gaseous SnF2(NH2)2 (name: diamidodifluorotin) was studied in ωB97M-V without VV10//ωB97X-D3(BJ), where its dipole moment equals 2.60 D.

Within ωB97M-V without VV10//ωB97X-D3(BJ), gaseous Y(SiH3)Cl2 (name: dichloro(silyl)yttrium) is found to have a dipole moment of 1.09 D.